Simulation summary

crystal & symmetry & method & formation energy [eV per atom] \\
\hline
AlGeTe & R-3m & vdW-DF3-opt2 & -0.28 \\